Computed values

Li+Al co-substituted ZnO in the zinc blende structure (cation site fractions: Li 4.17%, Al 4.17%), stress-free, one quasi-random Zn44Li2Al2O48 cell by r2SCAN (remark: not checked against measurements) -> relative energy with respect to the wurtzite phase 24.9 meV per formula unit
Co growth on Co(0001) by thermal ALD, half-cycle A: Co(CH₂CHCH₂)(CO)₃, half-cycle B: H₂O₂, doses: 10 Pa for 2 s then 100 Pa for 10 s, with 5 s purges by a mean-field microkinetic model on rev-vdW-DF2 (worse than guessing on published processes) (remark: this model missed its lab check; may miss an oxide, with no Hubbard U; the model has no sink for the precursor's carbon, so any that stays limits growth; saturation is unsure, as dense layers rebuild the surface; the precursor may go on decomposing, so the real window may end far lower; the film may be impure) -> lower bound of the atomic layer deposition temperature window, scanned over 50–400 °C 250 °C
reaction Mo((CH3)3CN)2(N(CH3)2)2* → Mo((CH3)3CN)2(CH3NCH2)(N(CH3)2)* + H* on Si-terminated tetragonal MoSi2(112) precovered with 3.6 I per nm², 1.65 nm² cell by RPBE//rev-vdW-DF2 (remark: any barrier to entering the layer is left out) -> ETS − E(gas-phase reactant) 2.88 eV
ligand-exchange pathway from MoHF₅ + SiH₄ to MoH₂F₄ + SiH₃F in the gas phase by PW6B95-D3(BJ)//ωB97X-D3(BJ) (remark: not checked against measurements; a species has a lower, rearranged form) -> H(products) − H(reactants) at 298 K -69.5 kJ/mol
gaseous BFI2, name: fluorodiiodoborane by binary-encounter-Bethe (BEB) theory on G0W0 levels//ωB97X-D3(BJ) (remark: not checked against measurements) -> total electron-impact ionization cross section at 10 eV 0.0180 Å², total electron-impact ionization cross section at 12 eV 1.09 Å², total electron-impact ionization cross section at 15 eV 3.34 Å², total electron-impact ionization cross section at 20 eV 6.46 Å², total electron-impact ionization cross section at 30 eV 10.4 Å², total electron-impact ionization cross section at 50 eV 12.9 Å²
ZrSiO4 [I41/amd], P on Si's site, charge 0, spin 1/2, about Cs symmetry, nucleus: Si with 4 O at 1.61 to 1.63 Å, 3.67 Å from the atom with the most spin, mean of 2 alike by r2SCAN on HSE06 geometries (remark: this charge is never the stable one; the isotropic part lacks core polarization) -> ²⁹Si isotropic hyperfine coupling constant -0.65 MHz, A_dip(²⁹Si) (A∥ = A_iso + 2A_dip) -0.57 MHz
monoclinic HfO2 [P21/c], Lu on Hf's site next to S on O's site, charge 0, spin 1/2, on the O site with 3 Hf at a mean 2.08 Å, about C1 symmetry, nucleus: Hf with 6 O at 2.05 to 2.23 Å and 1 S at 2.44 Å, 2.44 Å from the atom with the most spin by r2SCAN on HSE06 geometries (remark: this charge is never the stable one) -> integrated spin magnetization in the atom's Voronoi volume 0.011 electrons
MoO₂I₂* → MoOI₂* + O* on Mo(110) precovered with 14.3 Al/nm², 1.12 nm² cell by harmonic transition-state theory on rev-vdW-DF2 (remark: this method missed its lab check on clean surfaces' barriers; it may split as it lands; may be too fast, as any rise to the separated fragments isn't counted) -> log10 of the forward rate constant in s⁻¹ at 200 °C 7.0, log10 of the forward rate constant in s⁻¹ at 300 °C 8.0, log10 of the forward rate constant in s⁻¹ at 400 °C 8.7
hydroxylated h-La₂O₃(0001) with 10.0 OH nm⁻², C atom (bonded to H and 2 C, and to La of the surface) of intact adsorbed acetylacetone (enol), coverage 0.83 per nm² by r2SCAN+rVV10 (remark: one of several forms of this termination; the surface is metastable, as it has a lower form; at best metastable, as a reacted form is lower; a bond of the surface opens) -> bonded C–H distance 1.09 Å, minimum bond distance r_min(C–C) 1.37 Å, maximum C–C bond length 1.52 Å, adsorbate–substrate bond distance d(C–La) 3.02 Å, height h above the top non-H atom of the adsorbate-free slab 1.3 Å
non-crystalline In–Ga–Zn oxide with [In]:[Ga]:[Zn] = 2:3:1, O atom (bonded to 1 In, 1 Ga and 1 Zn at 1.82 to 2.07 Å), defect-free, quenched sample 4 by r2SCAN (remark: such values missed their lab check; a learned potential made the glass; the sign means little, as η is near 1) -> C_Q (e²qQ/h) of ¹⁷O -5.47 MHz, asymmetry ηQ of the quadrupole coupling tensor 0.96
F occupying the oxygen site in a-InGaZnO₄, mean over sites by HSE06 (relaxed in HSE06) + transition-state theory with r2SCAN prefactors (remark: a learned potential made the glass; not checked against measurements; a lower hop is often missed; one hop doesn't show how mobile it is) -> log₁₀(k/s⁻¹) for the lowest-barrier F hop to another site, q = +1, 100 °C -10.9, log₁₀(k/s⁻¹) for the lowest-barrier F hop to another site, q = +1, 250 °C -3.9, log₁₀(k/s⁻¹) for the lowest-barrier F hop to another site, q = +1, 400 °C -0.1
Al(N(CH3)2)2(acac) adsorbed on Al/Cu-terminated η2-CuAl(001) (axes b < c < a), acac: acetylacetonate by rev-vdW-DF2 -> shortest adsorbate-surface Al-Al bond length 2.96 Å, shortest O-Al distance (adsorbate O, surface Al) 1.81 Å, shortest C-Al distance (adsorbate C, surface Al) 2.15 Å, shortest N-Al distance (adsorbate N, surface Al) 1.97 Å, maximum C–C bond distance in the adsorbate 1.52 Å, longest intra-adsorbate Al-O bond length 1.93 Å
rhenium (Re) [P6₃/mmc], freestanding 1.78-nm-thick (0001)-oriented thin film, 8 atomic layers, 300 K, current along [1-100] by r2SCAN (remark: not checked against measurements) -> G_ball/W 23.4 G₀/nm, ballistic conductance per unit cross-sectional area 1.02 ×10¹⁵ S/m², ballistic conductance per area normalized to the bulk value 0.913, conductivity normalised by its bulk value at the same constant τ 0.982
alpha-alumina [R3̄c], (Y(Al)–Zr(Al)) defect complex, charge 0, spin 1/2, about C3 symmetry, nucleus: Al with 6 O at 1.84 to 2.01 Å, 3.52 Å from the atom with the most spin, mean of 3 alike by r2SCAN on HSE06 geometries (remark: the isotropic part lacks core polarization) -> isotropic hyperfine parameter a for ²⁷Al 3.31 MHz, ²⁷Al anisotropic hyperfine constant b (A∥ = a + 2b) 0.54 MHz
diamond (carbon), Ni(C) defect, charge -2, spin 1, about C3v symmetry, nucleus: C with 4 C at 1.52 to 1.55 Å, 3.97 Å from the atom with the most spin, mean of 3 alike by HSE06 -> ¹³C isotropic hyperfine parameter a_iso 5.27 MHz, axial component b of the carbon-13 hyperfine tensor (A∥ = a + 2b) 0.65 MHz, integrated spin magnetization in the atom's Voronoi volume 0.009 electrons, site-projected net spin of s character (PAW sphere) 0.002 electrons, p contribution to the site's PAW-sphere spin magnetisation 0.005 electrons
monoclinic zirconia, (Nb(Zr)–V(O)) defect complex, charge +2, spin 1/2, on the O site with 3 Zr at a mean 2.09 Å, about C1 symmetry, nucleus: O with 1 Nb at 2.00 Å and 3 Zr at 2.19 to 2.32 Å, 2.0 Å from the atom with the most spin by PBEsol on HSE06 geometries -> ¹⁷O isotropic hyperfine coupling constant -4.78 MHz, ¹⁷O dipolar hyperfine coupling T (A∥ = a_iso + 2T) -4.34 MHz, ¹⁷O quadrupolar coupling constant CQ 1.38 MHz, integrated spin magnetization in the atom's Voronoi volume 0.028 electrons